First-principles data

Within HSE06//r2SCAN+rVV10, the reaction O(surface) + 2 HCl(g) → 2 Cl(surface) + H2O(g) on (111)-oriented bixbyite In2O3 with 0.6 oxygen atoms per nm² of its clean surface exchanged for chlorine at 2 Cl per O (1.78 nm² surface cell) (remark: not checked against measurements) is found to have a mean reaction energy (from zero up to this coverage) of -2.92 eV.

A free-standing 4.05 nm thick (110) film of Cu in Fm-3m (32 atomic layers) was studied in PBEsol on rescaled r2SCAN geometries, where its density of states at the Fermi level equals 0.290 states/(eV atom).

An O atom (bonded to 4 Zn at 1.94 to 2.05 Å) in low-density non-crystalline InGaZnO4 (mass density 4.75 g/cm³) (melt-quench model no. 4, without defects) was studied in LAK on r2SCAN geometries (remark: such values missed their lab check; a learned potential made the glass), where its quadrupole coupling C_Q of ¹⁷O equals -2.33 MHz.

the gas-phase MoBr4 + CH3 → MoBr3 + CH3Br abstraction transition state (quartet path) was studied in ωB97X-D3(BJ), where its magnitude of the imaginary frequency equals 380 cm-1, its Mo-C distance (additional bond between the two reactants) equals 4.83 Å, its Mo-C Mayer bond order (additional bond between the two reactants) equals 0.13, its total Hirshfeld charge on the first reactant's atoms equals -0.10 e and its net spin population on the first reactant's atoms equals 2.39.

A Sb dopant on a S site in sphalerite (SZn) was studied in HSE06 (remark: a charge may not be stable; the host's gap may be too narrow; not checked against measurements), where its transition level above valence band (+3/+2) equals 0.23 eV, its transition level below conduction band (+3/+2) equals 3.15 eV, its transition level above valence band (+2/+1) equals 0.23 eV and its transition level below conduction band (+2/+1) equals 3.14 eV.

Within RPBE//r2SCAN+rVV10, the reaction GeH3* → GeH2* + H* (decomposition of an adsorbed fragment; the group's H moves to a surface Si atom that is three or more bonds from its site, and its Ge atom bonds to a surface Si atom that is bonded to its site) at the two atoms of one dimer (Si-GeH3 and Si-H) on otherwise clean Si(001)-2×1 under −1.5% in-plane strain (2.29 nm² surface cell) (remark: not checked against measurements; a bare dimer is flat rather than buckled in some state) is found to have a reaction energy (to the product, at the best site found) of -0.32 eV.

Within r²SCAN, P42/nmc ZrO2 containing 6.25 cation% Gd, 3.12 cation% Ge and compensating vacancies on 1.56% of O sites (0 GPa, Zr29Gd2GeO63 quasirandom supercell, single configuration) (remark: the same calculation in r2SCAN+rVV10 missed its lab check) is found to have a mean static permittivity (at fixed strain) of 37.4, a lowest principal static permittivity (at fixed strain) of 21.4, a middle principal static permittivity (at fixed strain) of 43.5 and a highest principal static permittivity (at fixed strain) of 47.3.

Within HSE06, P on Si's site next to interstitial O in 4H-SiC in P63mc (in its lowest form at each charge) (remark: not checked against measurements) is found to have a lowest principal value of the elastic dipole (positive if it expands the crystal) (charge +1, Fermi level at the valence band top) of 0.7 eV, a middle principal value of the elastic dipole (positive if it expands the crystal) (charge +1, Fermi level at the valence band top) of 5.8 eV and a highest principal value of the elastic dipole (positive if it expands the crystal) (charge +1, Fermi level at the valence band top) of 24.2 eV.

A pair made of N in an interstitial position and a Sn dopant on a Hf site in monoclinic HfO2 in P21/c, no. 14 (charge state 0, 3-fold coordinated O site, C1 symmetry) was studied in PBEsol at r2SCAN's lattice, where its bond length N-O (at the defect) equals 1.328 Å.

Within PBEsol ΔSCF on r2SCAN+rVV10 geometries, an O atom (in O4Ru; bonded to Ru, and to Si of the surface) of reacted RuO4 (turned into CH3O4Ru (with CH3 from the slab, on Si)) on (101) surface of α-cristobalite SiO2 bearing 2.4 trimethylsiloxy and 2.4 OH groups per square nanometer (adsorbed at an areal density of 0.61/nm²) (remark: its lab check passed, but had no case like this; one of several forms of this termination; other products may be lower) is found to have a core-level O 1s binding energy (from the vacuum level of the adsorbate-free surface, calibrated to one measured line) of 536.51 eV and a core-level O 1s binding-energy shift (relative to the substrate's own line) of -0.71 eV.

H3PO4 + Si(OH)3(NHSiF3) → SiF3(NH2) + Si(OH)3(OP(O)(OH)2) in aqueous solution (1 mol dm⁻³ in pure water, undissociated forms, no explicit solvent) was studied in LC-ωPBE-D3(BJ)/SMD//B3LYP-D4 (remark: checked against only a few measurements), where its Gibbs energy of reaction at 25 °C equals -36.6 kJ/mol.

Within r2SCAN with a full core hole, an O atom (neighbours Ga at 1.85 Å (which has 4 O), In at 2.09 Å (6 O), In at 2.11 Å (6 O)) in amorphous In-Ga-Zn-O (In:Ga:Zn = 2:2:1) (defect-free, melt-quenched sample 4, broadened by 1 eV, energy scale aligned to the experimental peak of ZnO) (remark: not checked against measurements; a learned potential made the glass) is found to have a peak cross-section of the O K-edge absorption (1st of 5 peaks) of 1.10 Mb, a peak cross-section of the O K-edge absorption (2nd of 5 peaks) of 0.89 Mb, a peak cross-section of the O K-edge absorption (3rd of 5 peaks) of 0.82 Mb, a peak cross-section of the O K-edge absorption (4th of 5 peaks) of 0.39 Mb and a peak cross-section of the O K-edge absorption (5th of 5 peaks) of 0.35 Mb.